{"compound": "BaAgGaSn2", "space_group": "I4mm", "method": "r2SCAN", "N(E) within ~0.2 eV of E_F [states/eV per atom]": 0.325, "free-carrier plasma energy averaged over all directions [eV]": 5.073, "ħω_p,ab [eV]": 5.768, "c-axis unscreened plasma energy [eV]": 3.266, "ρ × λ (directional average) [10⁻¹⁶ Ω m²]": 17.16, "ρλ figure of merit for basal-plane transport [10⁻¹⁶ Ω m²]": 13.81}
{"compound": "Au3TaTe4", "space_group": "P-43m, #215", "method": "r2SCAN", "remark": "doubtful", "electron band mass [m_0]": 0.81}
{"compound": "HgBeZnTe3", "space_group": "P3m1", "method": "PBEsol", "lowest optical-branch frequency at the BZ center (negative for an imaginary mode) [cm-1]": 26.42}
{"compound": "CsKAuCl", "space_group": "R3m, #160", "method": "r2SCAN+D4", "one-third of the trace of the high-frequency dielectric tensor": 3.070, "orientationally averaged refractive index in the long-wavelength limit": 1.752, "birefringence (n_e − n_o)": -0.056}
{"compound": "Cu2ZnCl4", "space_group": "P-42m, #111", "method": "PBEsol", "one-third of the trace of the high-frequency dielectric tensor": 4.156, "orientationally averaged refractive index in the long-wavelength limit": 2.039}
{"compound": "YPd2Al", "space_group": "P63/mmc, #194", "system": "at 9 GPa", "method": "r2SCAN", "N(E) within ~0.2 eV of E_F [states/eV per atom]": 0.521}
{"compound": "MgLaGa2", "space_group": "P4/mmm", "method": "HSE06", "calculated band gap [eV]": 0.0}
{"compound": "Ti3Au", "space_group": "P4/mmm, #123", "system": "+1% biaxial strain in the (001) plane", "method": "r2SCAN", "a [angstrom]": 2.991, "cell parameter along the c axis [angstrom]": 7.636, "density [g/cc]": 8.280, "⟨d_NN⟩ [angstrom]": 2.848, "shortest Au–neighbor distance in the first coordination shell [angstrom]": 2.852, "longest Au–X distance (X = first-shell neighbor) [angstrom]": 2.991}
{"compound": "Mo2AlNi", "space_group": "Cmmm, #65", "method": "r2SCAN", "remark": "doubtful", "N(E) within ~0.2 eV of E_F [states/eV per atom]": 0.553}
{"compound": "HfNb2N", "space_group": "P4/nmm", "method": "HSE06", "bulk modulus [GPa]": 212}
{"compound": "ordered AlP0.25As0.75", "space_group": "Pmm2, #25", "system": "-3% uniaxial strain along [001]", "method": "PET-MAD-S 1.6 (machine-learned potential)", "Tr(κ_L)/3 at 300 K [W/m-K]": 57.73, "Tr(κ_L)/3 at 300 K with zero isotopic mass variance [W/m-K]": 57.73}
{"compound": "SrPbSb2O4Cl2", "space_group": "Amm2, #38", "method": "r2SCAN+rVV10", "calculated band gap [eV]": 3.2}
{"compound": "RbCsAu4P2", "space_group": "I-4m2, #119", "method": "r2SCAN+D3(BJ)-ATM", "heat of formation [eV per atom]": -0.4}
{"compound": "Ta2HfAsP2", "space_group": "Amm2, #38", "method": "mBEEF", "N(E) within ~0.2 eV of E_F [states/eV per atom]": 0.632}
{"compound": "ScZrNi2", "space_group": "Cmmm, #65", "method": "r2SCAN", "N(E) within ~0.4 eV of E_F [states/eV per atom]": 0.845}
{"compound": "Hg2SnPbP4", "space_group": "I-4", "method": "r2SCANh", "V/N [Å³/atom]": 26}
{"compound": "rhombohedral BiAlO3", "space_group": "R3c, #161", "method": "CAM-B3LYP+SOC", "calculated band gap [eV]": 6.5}
{"compound": "LaPdInGa2", "space_group": "I-4m2, #119", "method": "PBEsol", "bulk modulus [GPa]": 92}
{"compound": "Heusler VNi2Al", "method": "PBEsol", "V/N [Å³/atom]": 12}
{"compound": "Pd5Pb", "space_group": "R32, #155", "method": "MACE-MPA-0 (machine-learned potential)", "heat of formation [eV per atom]": -0.2}
{"compound": "HgN2", "space_group": "C2/m, #12", "method": "r2SCAN", "remark": "doubtful", "unit cell dimension b [angstrom]": 5.854, "cell parameter along the c axis [angstrom]": 7.589}
{"compound": "ScInBiO2", "space_group": "I4mm", "method": "MACE-MPA-0 (machine-learned potential)", "V/N [Å³/atom]": 19}
{"compound": "Li2CaBr4", "space_group": "C2/m, #12", "method": "r2SCAN", "a [angstrom]": 13.71, "unit cell dimension b [angstrom]": 4.291, "cell parameter along the c axis [angstrom]": 7.060, "density [g/cc]": 3.083, "⟨d_NN⟩ [angstrom]": 2.563, "angle β between the conventional lattice vectors a and c [deg]": 104.3}
{"compound": "Nb2MoZn", "space_group": "P4/mmm, #123", "system": "-2.25% uniaxial strain along [110]", "method": "HSE06", "N(E) within ~0.2 eV of E_F [states/eV per atom]": 0.303, "energy relative to the unstrained structure [meV per atom]": 5.903, "uniaxial stress (tension positive) [GPa]": -5.293}